rev-vdW-DF2 predicts that the reaction MoI4* → MoI3* + I* on Mo(110) precovered with 10.7 Si per nm² (1.12 nm² cell) has a Mo-I distance in the transition state (breaking bond) of 3.44 Å, a magnitude of the transition state's imaginary frequency (rigid slab) of 41 cm-1, a net Bader charge on the adsorbate in the transition state of -0.59 e and a zero-point correction to the forward barrier of -0.01 eV. r2SCAN on HSE06 geometries predicts that the Fe<sub>Ga</sub>-B<sub>Ga</sub> complex in alpha-GaN (charge +1, spin 3, about C1 symmetry, nucleus: B with 3 N at 1.52 to 1.53 Å, part of the defect, 3.16 Å from the atom with the most spin) (remark: a state with opposed spins is lower; not HSE06's ground state) has a quadrupole coupling eQVzz/h of ¹¹B of 3.66 MHz and a net spin on the atom (in its Voronoi cell) of 0.011 electrons. HSE06 gives the point defect Os<sub>Si</sub> in 4H-SiC (4H polytype, charge +1, spin 1/2, on the quasi-cubic site of Si, about Cs symmetry, nucleus: Si with 4 C at 1.87 to 1.91 Å, 3.11 Å from the atom with the most spin, mean of 4 alike) (remark: the isotropic part lacks core polarization) a principal ²⁹Si hyperfine value (smallest in size) of -24.4 MHz, a principal ²⁹Si hyperfine value (middle in size) of -24.6 MHz and a principal ²⁹Si hyperfine value (largest in size) of -36.2 MHz. r2SCAN+rVV10 gives the band of the rock of CH3 bonded to C (the higher in wavenumber of 2 such; one mode per cell) at the reacting site after the step O-H* + Hf(MeCp)2Me(OMe) → O-Hf(MeCp)Me(OMe)* + MeCpH on α-cristobalite SiO2(101) with 4.9 single silanols per nm² (1.6 nm² cell) (remark: the product may have lower forms) a share of the named motion in the band of 77 %. rev-vdW-DF2 predicts that HI adsorbed on the Ir(111) surface precovered with 13.6 × 10^14 F atoms/cm² (1.03 nm² cell) (remark: this method missed its lab check on clean surfaces; an adsorbed state may be short-lived) has an adsorption energy (negative if bound) of -1.59 eV. r2SCAN+rVV10 gives the band of the N-H stretch of hydrogen-bonded NH bonded to two Si (the higher in wavenumber of 2 such; one mode per cell) at the reacting site after the step N-H* + SiHCl3 → N-SiHCl2* + HCl on β-Si3N4(0001) with 6.0 NH2 and 6.0 NH per nm² (1.5 nm² cell) (remark: such values missed their lab check in r2SCAN+rVV10; the product may have lower forms; rough for a hydrogen-bonded group) an anharmonic wavenumber (Morse estimate) of 3127 cm-1. HSE06 predicts that the In<sub>Hf</sub>-In<sub>Hf</sub> complex in monoclinic HfO<sub>2</sub> (space group P2<sub>1</sub>/c) (charge -1, spin 1/2, about C1 symmetry, nucleus: O with 1 Hf at 2.12 Å and 2 In at 2.19 to 2.27 Å, with the most spin) (remark: this charge is never the stable one) has an isotropic ¹⁷O hyperfine coupling a of -45.0 MHz, an axial ¹⁷O hyperfine coupling b (A∥ = a + 2b) of -126 MHz, a quadrupole coupling eQVzz/h of ¹⁷O of -14.6 MHz, a field-gradient asymmetry η of 0.23, a net spin on the atom (in its Voronoi cell) of 0.862 electrons and a net s spin on the atom (in its PAW sphere) of 0.012 electrons. r2SCAN+rVV10 gives initially bare rutile GeO2(110), after replacing 1.9 O per nm² by S (1.07 nm² cell) (remark: sensitive to the slab's thickness) a mean Bader charge before the modification (surface Ge bonded to 1 S of the added atoms) of 2.55 e, a mean Bader charge after the modification (surface Ge bonded to 1 S of the added atoms) of 2.34 e, a mean length of the intact back bonds to O before the modification (surface Ge bonded to 1 S of the added atoms) of 1.935 Å and a mean length of the intact back bonds to O after the modification (surface Ge bonded to 1 S of the added atoms) of 1.936 Å. r2SCAN+rVV10 on r2SCAN geometries predicts that the recoil ejection of H from the surface of Si0.5Ge0.5(100)-(2×1), with one H on each dimer atom, then modified (added HF: 1.6 per nm²) (kick along the outward normal to the H atom, which has 1 H-Ge bond to the surface and is outermost, 1.22 nm² cell at 0 K) (remark: not checked against measurements) has a frozen-atom removal energy (to take neutral H far away with every atom frozen) of 3.19 eV. LAK ΔSCF on r2SCAN geometries predicts that a Ga atom (with a share of the trapped electrons; neighbours O at 1.85, 1.90 and 1.94 Å; nearest metal Ga at 2.41 Å; 1.57 Å from the defect) at an O vacancy (charge 0; the missing O was bonded to 2 Ga and 1 Zn; nearest metals Ga at 1.4 Å, Ga at 1.6 Å, Zn at 2.3 Å, Ga at 2.8 Å and Ga at 3.2 Å) in amorphous Ga-Zn oxide (Ga:Zn = 5:1) (remark: not checked against measurements; a learned potential made the glass) has a core-level Ga 2p binding-energy shift (relative to its element's mean in the defect-free film) of -0.47 eV. r2SCAN predicts that an O atom (neighbours Zn at 1.90 Å (which has 4 O), Zn at 1.93 Å (4 O), Zn at 1.97 Å (3 O), Zn at 1.98 Å (4 O); 2.95 Å from the defect) at interstitial H (charge -1; as H on metal; nearest metals Zn at 1.6 Å, Zn at 1.8 Å, Zn at 2.9 Å, In at 2.9 Å and In at 3.1 Å) in amorphous In-Zn-O with In:Zn = 2:1 (remark: not checked against measurements; a learned potential made the glass; usually not the lowest form at this charge; without the cell's charged background, about 0.2 eV higher per unit of positive charge; with the core hole its sign may differ) has an initial-state O 1s binding-energy shift (relative to its element's mean in the defect-free film) of 0.17 eV and an initial-state O 1s binding-energy shift (relative to the same atom without the defect) of -0.25 eV. ωB97M-V/C-PCM//B3LYP-D4 gives the aqueous cleavage of the Ge-Ge bond of Ge(OH)-Ge at a corner of a ten-atom cage cut from germanium and capped with H, as on a (111) face (a cluster model of germanium) by water (3 further explicit waters, in pure water, associative path) (remark: this method missed its lab check; the change with temperature is unreliable; ωB97M-V's barriers for Ge and SiGe are far above those from measured etch rates) a log10 of the Eyring rate per bond in s⁻¹ (80 °C, in pure water) of -10.2 and a log10 of the Eyring rate per bond in s⁻¹ (160 °C, in pure water) of -7.4. rev-vdW-DF2 predicts that the reaction SiN(C(CH3)(NCH(CH3)2))(CH(CH3)2)* → iPr-amd* + Si* on Co/Si-terminated CoSi2(110) (iPr-amd: N,N'-diisopropylacetamidinate) (remark: not checked against measurements) has a reaction energy (each species adsorbed separately) of 0.33 eV. PBEsol ΔSCF on HSE06 geometries gives a C atom (bonded to 1 C at 1.51 Å and 3 Si at 1.94 to 1.98 Å; 1.6 Å from the defect's centre; 6.3 Å into the 4H-SiC from the interface at the Si face (0001) of 4H-SiC) at a Si vacancy (charge +2; 5.8 Å into the 4H-SiC from the interface at the Si face (0001) of 4H-SiC) in a stack of SiO2 on the polar faces of 4H-SiC (remark: atoms' shifts narrowly missed their lab check; one small model of the interface; atoms move off their sites) a core-level C 1s binding-energy shift (relative to the mean line inside the 4H-SiC without the defect) of 1.64 eV, an initial-state part of the C 1s shift (relative to the mean line inside the 4H-SiC without the defect) of 1.82 eV and a final-state (screening) part of the C 1s shift (relative to the mean line inside the 4H-SiC without the defect) of -0.18 eV. r2SCAN on HSE06 geometries predicts that the point defect Sb<sub>N</sub> in wurtzite AlN (space group P6<sub>3</sub>mc) (charge -1, spin 1/2, about Cs symmetry, nucleus: Al with 3 N at 1.92 to 1.93 Å, 1 Sb at 2.41 Å and 2 Al at 2.61 to 2.63 Å, with the most spin) (remark: the isotropic part lacks core polarization) has an isotropic ²⁷Al hyperfine coupling a of 318 MHz and an axial ²⁷Al hyperfine coupling b (A∥ = a + 2b) of 29.4 MHz. ωB97M-V//ωB97X-D3(BJ) predicts that the gas-phase dissociation Te(NH2)(NEt2)⁺ → Te(NEt2) + NH2⁺ (remark: not checked against measurements; the ion is at best metastable) has a dissociation energy at 0 K of 6.23 eV. harmonic transition-state theory on optB88-vdW//rev-vdW-DF2 predicts that the reaction CH2* → CH* + H* on Al-terminated NiAl(100) (remark: the same calculation in rev-vdW-DF2 missed its lab check on barriers) has a log10 of the forward rate constant in s⁻¹ (200 °C) of -2.6, a log10 of the forward rate constant in s⁻¹ (300 °C) of 0.3, a log10 of the forward rate constant in s⁻¹ (400 °C) of 2.3 and a log10 of the backward rate constant in s⁻¹ (300 °C, per site at unit coverages) of -0.8. optB88-vdW//rev-vdW-DF2 predicts that CH<sub>3</sub>CHOH adsorbed on Rh(111) precovered with 1.3 hfac per nm² (1.57 nm² cell, hfac: hexafluoroacetylacetonate) (remark: the same calculation in rev-vdW-DF2 missed its lab check on clean surfaces) has a formation energy (against CH4(g), H2O(g) and H2(g)) of 0.89 eV. HSE06 predicts that the point defect Tc<sub>Ti</sub> in tetragonal TiSrO<sub>3</sub> (space group I4/mcm) (net spin 0 μB at charge +3 and 1 μB at charge +2) (remark: depends on the cell's size; may include a distortion of the host itself; such values missed their lab check) has a relaxation energy (charge +3, from the geometry of charge +2) of 0.90 eV, a Huang Rhys factor (charge +3, from the geometry of charge +2) of 20, an effective phonon energy (charge +3, along the +3/+2 configuration coordinate) of 35 meV, a relaxation energy (charge +2, from the geometry of charge +3) of 0.90 eV, a Huang Rhys factor (charge +2, from the geometry of charge +3) of 20 and an effective phonon energy (charge +2, along the +3/+2 configuration coordinate) of 35 meV. r2SCAN molecular dynamics gives a lattice P atom given an initial recoil energy in gallium phosphide (GaP) (space group F-43m) (bonded to 4 Ga, 144-atom cell at 0 K, kicked along [-0.08 -1 -0.75], 33° from pointing at a bonded neighbour, on a line that passes 0.6 Å from the P atom 3.8 Å ahead, one trajectory after a recoil of 20.6 eV) a kinetic energy of the struck atom (at 4 fs) of 19.12 eV, a kinetic energy of the struck atom (at 5.03 fs) of 18.20 eV, a kinetic energy of the struck atom (at 8.32 fs) of 14.06 eV, a kinetic energy of the struck atom (at 12.14 fs) of 10.49 eV, a kinetic energy of the struck atom (at 17.69 fs) of 11.10 eV and a kinetic energy of the struck atom (at 26.01 fs) of 9.05 eV. r2SCAN gives interstitial Ga near the interface of amorphous HfO2 on amorphous In3GaZn2O8 (0.0 Å into the amorphous In3GaZn2O8 from interface 2, bonded to 4 O at charge +3, bonded to 1 Ga + 3 O at charge +1) (remark: one site in one model; shallow levels aren't counted; includes a wider rearrangement of the stack) a stable charge across the gap of amorphous In3GaZn2O8 of 3 e. r2SCAN-D4//ωB97X-D3(BJ) gives gaseous GaCp3 (name: tris(cyclopentadienyl)gallium) (remark: not checked against measurements) a vertical ionization energy of 7.51 eV, an adiabatic ionization energy (the cation is rearranged) of 7.35 eV, an adiabatic electron affinity of 0.96 eV and an anion vertical detachment energy of 1.84 eV. HSE06-D3(BJ)//r2SCAN+rVV10 predicts that the reaction ZrH* + F* + SiH4(g) → ZrH2* + SiH3F(g) at the added Zr atom (originally bonded to 6 F) on β-ZrF<sub>4</sub>(100) with one added ZrF<sub>4</sub> unit (1.54 nm² cell) (remark: not checked against measurements) has a reaction energy of the ligand's uptake of 0.71 eV. optB88-vdW//rev-vdW-DF2 gives hydrogenation of the surface acac ligand to Hacac* by HCOOH*, leaving HCOO*, on Pt(111) (Hacac: acetylacetone (enol), acac: acetylacetonate) (remark: not checked against measurements) a reaction energy (each species adsorbed separately) of -0.39 eV. r2SCAN predicts that the point defect Pd<sub>Mg</sub> in magnesium oxide (MgO) (space group Fm-3m) (neutral, 2 unpaired electrons) has an on-site force constant of Pd (in any direction) of 17.3 eV/Å². LAK on r2SCAN geometries predicts that an O atom (bonded to 2 In, 1 Ga and 1 Zn; 3.27 Å from the defect) at interstitial H (charge -1; as H on metal; nearest metals In at 1.8 Å, In at 2.7 Å, Zn at 2.8 Å, Zn at 2.9 Å and Zn at 3.5 Å) in amorphous In-Ga-Zn oxide (In:Ga:Zn = 2:1:1) (remark: such values missed their lab check; a learned potential made the glass; usually not the lowest form at this charge) has a quadrupole coupling C_Q of ¹⁷O of 1.21 MHz. PBEsol (partly with r2SCAN force constants) + T-matrix and Boltzmann transport gives Br on O's site in wurtzite ZnO (space group P63mc) (charge +1, no free-carrier scattering, 1e20 defects/cm³) (remark: the same calculation in r2SCAN missed its lab check on dopants that give free carriers; the defect's scattering is probably a little low) a mean phonon-defect scattering rate (1.5 THz) of 10 ns⁻¹, a mean phonon-defect scattering rate (2 THz) of 110 ns⁻¹, a mean phonon-defect scattering rate (3 THz) of 57 ns⁻¹ and a mean phonon-defect scattering rate (4 THz) of 49 ns⁻¹. ωB97M-V//r2SCAN+rVV10 gives the reaction SnH4(g) + H* → SnH3* + H2(g) (exchange with a surface group; the molecule's Sn atom gives one of its own H atoms to the leaving group, and takes the surface's) at a surface Si atom at a step's edge on H-terminated Si(001)-(2×1) with nonrebonded SB steps (4.73 nm² cell) (remark: not checked against measurements) an adsorption energy before reaction (negative if bound) of -0.31 eV, a reaction energy (from the separated reactants to the separated products) of -0.32 eV, a reaction energy (from the separated reactants to the adsorbed products, before desorption) of -0.40 eV and a desorption energy of the gaseous product of 0.08 eV. r2SCAN+rVV10 predicts that the point defect Bi<sub>As</sub> in α-As<sub>2</sub>Te<sub>3</sub> (on the 4i site with 3 Te neighbours at a mean 2.67 Å) has a Bader charge of the Bi atom (defect charge 0) of 0.69 e. harmonic transition-state theory on optB88-vdW//rev-vdW-DF2 gives CH<sub>3</sub>CH(CH<sub>3</sub>)OH* → CH<sub>3</sub>CH(CH<sub>2</sub>)OH* + H* on acac-precovered Ru(0001) (2.5 acac/nm²) (1.59 nm² cell, acac: acetylacetonate) (remark: the same calculation in rev-vdW-DF2 missed its lab check on clean surfaces' barriers; may be too fast, as any rise to the separated fragments isn't counted) a log10 of the forward rate constant in s⁻¹ (200 °C) of 3.4, a log10 of the forward rate constant in s⁻¹ (300 °C) of 5.0 and a log10 of the forward rate constant in s⁻¹ (400 °C) of 6.2. r2SCAN on r2SCAN+rVV10 geometries gives a free-standing (111) film of 6 cation layers cut from polar orthorhombic (Pca21) Hf0.5Zr0.5O2 (polar axis c, Hf and Zr in alternate planes, with 1 × (OH⁻ added on the positive face and H⁺ added on the negative face), doped with 1 La for Hf and 1 interstitial H per 45 Å² cell, dopants in the middle layers) (remark: not checked against measurements; sensitive to the arrangement of H; its sign can depend on which middle layer the dopants took) a change on doping in the vacuum-level step (polarization's positive face minus polarization's negative face) of -0.22 eV. ωB97M-V/C-PCM//B3LYP-D4 predicts that rupture of the Si-N bond of Si(NH<sub>2</sub>)<sub>2</sub>F-N(SiH<sub>3</sub>)<sub>2</sub> (cluster model of silicon nitride) in aqueous solution by the anion HO<sub>2</sub>⁻ with its O-O bond kept (3 further explicit waters, etchant at 1 mol/L, associative path) (remark: this method missed its lab check; probably overstates the barrier, as another protonated group would leave first; ωB97M-V's Si-N barriers are far below those from measured etch rates) has a Gibbs energy barrier at 25 °C (largest rise from the reactants or any minimum reached first) of 80.7 kJ/mol and a log10 of the Eyring rate per bond in s⁻¹ (25 °C, 1 mol/L of etchant) of -1.3.